First-principles data

[DFT-PBEsol] LiBiO₃ (R3c, #161): length of lattice vector a = 5.323 Å, c = 14.22 Å, density ρ = 7.532 g/cc, mean nearest-neighbor separation = 2.027 Å
[DFT-PBEsol] Sn₂SbI (P3m1, #156) (remark: doubtful): C11 = 31.52 GPa, C12 = 21.71 GPa, C13 = 11.33 GPa, C33 = 20.94 GPa, C44 = -3.75 GPa